Computed values

- Ag4BaGe2Si2Sr (space group Amm2, orthorhombic): PET-OMAD-S (machine-learned potential) shear sound speed (polycrystalline) 2.389 km s⁻¹, Debye characteristic temperature from elastic data 287.5 K
- Cd2Hg2SSe3 (space group C2, monoclinic): Stillinger-Weber (force field) shear sound speed (polycrystalline) 1.956 km s⁻¹, Debye characteristic temperature from elastic data 216.3 K
- AgGa4InS3Se4Te (space group Cm, monoclinic): SevenNet-0 (machine-learned potential) shear sound speed (polycrystalline) 1.675 km s⁻¹, Debye characteristic temperature from elastic data 188.2 K
- Al2B2GaN5 (space group Imm2, orthorhombic): DFT-PBEsol shear sound speed (polycrystalline) 6.218 km s⁻¹, Debye characteristic temperature from elastic data 1001 K
- KSe4TeTl (space group Cm, monoclinic): DFT-PBEsol shear sound speed (polycrystalline) 1.383 km s⁻¹, Debye characteristic temperature from elastic data 150.6 K
- La6N2O2S3Se (space group Cm, monoclinic): SevenNet-0 (machine-learned potential) shear sound speed (polycrystalline) 2.375 km s⁻¹, Debye characteristic temperature from elastic data 275.6 K
- Al4AsPSb2 (space group Cm, monoclinic): MACE-MPA-0 (machine-learned potential) shear sound speed (polycrystalline) 2.785 km s⁻¹, Debye characteristic temperature from elastic data 314.8 K
- Cl3GaI2Na4 (space group Cm, monoclinic): PET-MAD-S 1.6 (machine-learned potential) shear sound speed (polycrystalline) 1.858 km s⁻¹, Debye characteristic temperature from elastic data 204.2 K